Computed values

We ran r²SCAN on glassy Si0.61Mg0.23B0.16OxNy (N/(N+O) = 0.47) (remark: a learned potential made the glass) and found that its DC dielectric constant is 7.59. When glassy Ti0.55La0.45O1.775 is calculated with r²SCAN (remark: a learned potential made the glass), the DC dielectric constant is 25.1. We ran r²SCAN on amorphous Ti65Hf35 oxide (remark: a learned potential made the glass) and found that its DC dielectric constant is 24.9. We ran r²SCAN on glassy Al0.53La0.19Y0.18Hf0.1OxNy (N/(N+O) = 0.21) (remark: a learned potential made the glass) and found that its DC dielectric constant is 15.1. When glassy Ta0.75Ti0.14Hf0.11O2.375 is calculated with r²SCAN (remark: a learned potential made the glass), the DC dielectric constant is 20.8. We ran r²SCAN on glassy Si0.36Ba0.28B0.26La0.1O1.54 (remark: a learned potential made the glass) and found that its DC dielectric constant is 8.99. When glassy Si0.7Mg0.3O1.7 is calculated with r²SCAN (remark: a learned potential made the glass), the DC dielectric constant is 5.63. We ran r²SCAN on glassy Ta0.93Lu0.07O2.43 (remark: a learned potential made the glass) and found that its DC dielectric constant is 18.5.